| formula | space group | system | theory | remark | result | lab value |
|---|---|---|---|---|---|---|
| Au | Fm-3m | -1.5% uniaxial strain along [001] | r2SCAN meta-GGA | - | product of resistivity and electron mean free path in the ab plane 8.475 10⁻¹⁶ Ω m²; ρ × λ parallel to the c axis 8.585 10⁻¹⁶ Ω m² | - |
| ordered Cs₀.₅Li₀.₅H | R3m | - | SCAN | - | V/N 19.1 A^3/atom | - |
| lanthanum titanium niobium germanide La₂TiNbGe₂ | P4̄m2 | - | HSE06 hybrid DFT | without LO-TO splitting | ω_max(Γ) 268 1/cm | - |
| intermetallic Ir₂Ni | P3̄m1 | uniaxially strained by +2% along [112̄0], zero transverse strain | DFT (PBEsol) | - | magnetization M 0.04 μB per atom | - |
| Ca₂Si₃O₈ | C2/m | - | rigid-ion Morse (force field) | doubtful: it relaxed to a cell whose proportions differ from the given one's by over 8% | V/N 11.4 A^3/atom | - |
| gold copper indium telluride AuCuIn₂Te₄ | I4̄2m | - | optB88-vdW | - | ΔEf -0.19 eV/atom | - |
| InGaPBi | Cc | - | DFT (PBEsol) | - | V/N 27.8 A^3/atom | - |
| hafnium molybdenum tin sulfide HfMoSn₂S₈ | C2/m | P = 0.5 GPa | HSE03 | - | V/N 22.9 A^3/atom | - |
| titanium molybdenum carbide Ti₂Mo₂C₃ | C2/m | +2.25% (001) biaxial strain, out-of-plane dimension fixed | DFT (PBEsol) | without LO-TO splitting | ω_max(Γ) 703 1/cm | - |
| intermetallic MnPb | P2₁3 | - | AM05 | - | magnetization M 1.86 μB per atom | - |
| CsTlGeCl₅Br | Imm2 | - | HSE06 hybrid DFT | - | computed energy band gap 3.12 eV | - |
| La2SbSe | R-3m | on the lattice of La2AsSe | DFT (PBEsol) | - | product of resistivity and electron mean free path in the ab plane 21.38 10⁻¹⁶ Ω m²; ρ × λ parallel to the c axis 17.96 10⁻¹⁶ Ω m² | - |
| BaCaO2 | P63/mmc | - | r2SCAN+D3(BJ)-ATM | - | CBM effective mass 0.71 m_e | - |
| Sn7Se2Te5 | C2/m | - | r2SCAN meta-GGA | doubtful: differences from other cells or methods may come from unequal k-meshes, smearings or other settings | softest optical mode frequency at q = 0 (negative if unstable) -54.66 1/cm | - |
| Pt3Cu2 | R-3m | at 8 GPa | r2SCAN meta-GGA | - | softest optical mode frequency at q = 0 (negative if unstable) 48.92 1/cm | - |
| barium rhodium gallium phosphide BaRh₂GaP | Fmm2 | - | PBEsol+DMFT | - | computed energy band gap 0.00 eV | - |
| famatinite Cu3SbS4 | I-42m | +1% uniaxial strain along [100] | rev-vdW-DF2 | - | computed energy band gap 0.00 eV | unstrained Cu3SbS4 (famatinite, I-42m): band gap = 0.74 eV (298 K) |
| SbTe₂Se₃ | Pm | - | DFT (PBEsol) | - | electronic density of states near the Fermi level (within about 0.4 eV) 0.441 states/eV per atom; highest phonon frequency at q = 0 for the cell used in the calculation 183.2 1/cm | - |
| zinc silicide Zn₂Si | Fm3̄m | -1% (001) biaxial strain | HSE06 hybrid DFT | - | electronic density of states near the Fermi level (within about 0.2 eV) 0.166 states/eV per atom; mean Fermi velocity ⟨vF⟩ 10.37 10⁵ m/s; total energy per atom referenced to zero strain 1.470 meV atom⁻¹; ⟨σ∥⟩ (tension positive) -1.264 GPa | - |
| Ta6VCr2Co3 | Immm | - | DFT (PBEsol) | - | electronic density of states near the Fermi level (within about 0.4 eV) 0.819 states/eV per atom; DOS spin polarization near EF 18.97 %; largest on-site spin moment 0.830 μ_B | - |
| potassium thorium bromide K₂ThBr₆ | P3̄1m | uniaxial strain ε = -2% along [112̄0] | PET-OMat-S+D3(BJ) (machine-learned potential) | without LO-TO splitting | ω_max(Γ) 176 1/cm | - |
| magnesium calcium iodide Mg₂CaI₆ | C2/m | - | rVV10 | without LO-TO splitting | ω_max(Γ) 232 1/cm | - |
| LaScO3 | P-6m2 | - | DFT (PBEsol) | - | K0 117 GPa | - |
| SbPO₄ | Cmcm | - | QSGW | - | computed direct band gap 6.768 eV | - |
| sodium copper zirconium telluride Na₂Cu₂ZrTe₄ | C2/m | - | DFT (PBEsol) | without LO-TO splitting | ω_max(Γ) 198 1/cm | - |
| intermetallic Sr₂CuZn | R3m | - | HSE06 hybrid DFT | without LO-TO splitting | ω_max(Γ) 152 1/cm | - |
| ilmenite MgTiO₃ | - | +1% (112̄0) biaxial strain | HSE06 hybrid DFT | - | computed energy band gap 5.23 eV | unstrained MgTiO3 (geikielite, R-3): band gap = 3.7 eV |
| CdAl4As4S | R3m | - | r2SCAN meta-GGA | - | static dielectric constant 10.1 | - |
| Cd₃Se₂Te | P3m1 | +3% (0001) biaxial strain | DFT (PBEsol) | without LO-TO splitting | ω_max(Γ) 187 1/cm | - |
| Ca2Cu3 | Immm | - | r2SCAN meta-GGA | - | ΔEf -0.10 eV/atom | - |
| intermetallic Zr₅Zn | P6̄2m | - | DFT (PBEsol) | - | V/N 20.9 A^3/atom | - |
| Sc3InGa2N6 | Pmmm | - | DFT (PBEsol) | - | V/N 10.9 A^3/atom | - |